Simulation summary

Formula; Symmetry; System; Method; N(E) within ~0.4 eV of EF [states/eV per atom]
Hf2PSe; R3m; As substituting for P, 25% As; SCAN+rVV10; 0.551
Zr5ScNbRh5 intermetallic; P1; near configuration; SG4; 0.742